Zn3GeO4 (P1)
functional: SevenNet-0 (machine-learned potential)
bulk modulus: 64 GPa

InGa2TeSe2, atomically thin sheet, in-plane uniaxial ε = +3%, ⊥ shortest lattice translation
functional: DFT (PBEsol)
mean electron effective mass: 0.15 electron masses

ErZrBi (P4/nmm), pressurized to 6 GPa
functional: DFT (PBEsol)
remark: doubtful: the cells may be in different spin or electronic states, so their differences needn't come from the stated change
density of states within about 0.2 eV of the Fermi level: 3.289 states/eV per atom
spin polarisation near the Fermi level: -79.23 %
largest spin moment on one atom: 2.438 μB

Pd4Ag (R-3m), +2% [11-20] uniaxial strain
functional: LAK
remark: doubtful: the average over energy may be far from the value at the Fermi level itself, and can even change the other way
density of states within about 0.2 eV of the Fermi level: 1.493 states/eV per atom

Cs2InH5 (P4/mmm), +2% uniaxial strain along [110]
functional: MACE-MPA-0 (machine-learned potential)
energy relative to the unstrained cell: 0.440 meV/atom
uniaxial stress, positive in tension: 0.310 GPa

CuBiSb (I4mm)
functional: rVV10
formation energy: 0.23 eV per atom

Sb2S3, sheet, +1.6% uniaxial strain along a shortest lattice vector, other dimensions held
functional: HSE06@PBE
electron affinity: 4.01 eV

MnCu2SeO6 (R3), lattice fixed to that of MnCu2TeO6
functional: DFT (PBEsol)
net magnetic moment: 0.10 μB per atom

Ir4CuAuZn6 (P2/m)
functional: hybrid DFT (HSE06)
remark: doubtful: it includes the strain energy of another functional's geometry
energy relative to the C2/m order: -2.715 meV/atom

TiWPd2Si2 (P2_1/m)
functional: DFT (r2SCAN)
volume: 14.6 Å³ per atom

Fe5Ga2Al (I4/mmm), FM spin arrangement
functional: DFT (LDA)
density of states within about 0.2 eV of the Fermi level: 1.191 states/eV per atom
spin polarisation near the Fermi level: -45.18 %
largest spin moment on one atom: 2.404 μB

Zr7AlN2 (Fm-3m)
functional: DFT (r2SCAN)
volume: 18.4 Å³ per atom

ZrNbO4 (Pmmm), lattice fixed to that of ZrTiO4
functional: r²SCAN+rVV10
density of states within about 0.4 eV of the Fermi level: 0.417 states/eV per atom

Pt4Pd5 (I4/mmm), pressurized to 6 GPa
functional: mTASK
density of states within about 0.2 eV of the Fermi level: 1.230 states/eV per atom

YFeB (P4/nmm), ε_biax = +3% in the (001) plane
functional: DFT (LDA)
net magnetic moment: 0.00 μB per atom

Ti4TaC5 (I4/m), lattice fixed to that of Zr4TaC5
functional: DFT (r2SCAN)
bulk modulus: 110 GPa

thiourea (CH4N2S) phase VI (Pnma)
functional: HISS
theoretical band gap: 5.00 eV

Hf2TaVS8 (P3m1)
functional: rVV10
net magnetic moment: 0.09 μB per atom

CdSn3TeSe3 (Amm2)
functional: DFT (r2SCAN)
volume: 27.6 Å³ per atom

Au2SnSb2 (R-3m), ε_biax = -3% in the (0001) plane
functional: DFT (r2SCAN)
strain normal to the (0001) plane: 5.301 %

ZrCo2As2 (P-3m1), on the lattice of ZrCo2P2
functional: MGGAC
remark: doubtful: the average over energy may be far from the value at the Fermi level itself, and can even change the other way
density of states within about 0.2 eV of the Fermi level: 0.796 states/eV per atom

RbKMgSnTe4 (P4_222)
functional: MACE-MPA-0 (machine-learned potential)
transverse speed of sound in a polycrystal: 1.339 km/s
elastic Debye temperature: 134.9 K

Mg4IrCu3 (P4/mmm)
functional: DFT (r2SCAN)
volume: 15.0 Å³ per atom

HfTaSnSe6 (Cm), pressurized to 4.5 GPa
functional: rev-vdW-DF2
density of states within about 0.2 eV of the Fermi level: 0.253 states/eV per atom

MgIr2Ga2 (P4/mbm), pressurized to 3 GPa
functional: DFT (r2SCAN)
density of states within about 0.2 eV of the Fermi level: 0.232 states/eV per atom

AuCuO2 (R-3m)
functional: RPA@r²SCAN
formation energy: 0.05 eV per atom

Ba3As2Sb (P-62m), ε_biax = -1.2% in the (10-10) plane
functional: evGW0@PBEsol
theoretical band gap: 0.90 eV

MnCo2In3 (P4/mmm)
functional: HISS
remark: doubtful: it relaxed to a cell whose proportions differ from the given one's by over 8%
volume: 18.8 Å³ per atom

BaNiCl6 (R-3m), pressurized to 4 GPa
functional: PBEsol+DMFT
largest lasting moment of a d shell in the paramagnet: 0.020 μB
largest instantaneous moment of a d shell: 1.157 μB

Ge6Se5 (C2/m)
functional: DFT (r2SCAN)
volume: 22.7 Å³ per atom

SnPt2S2Se4 (P3m1), +0.75% uniaxial strain along [0001]
functional: HSE06+D3(BJ)
volume: 20.2 Å³ per atom

zinc-blende InP (F-43m), +4.5% shear strain between [001] and [110]
functional: TASK
hole mass (harmonic mean over directions): 0.234 m_e
expt.: unstrained InP (F-43m): hole mass 0.4 m_e (298 K)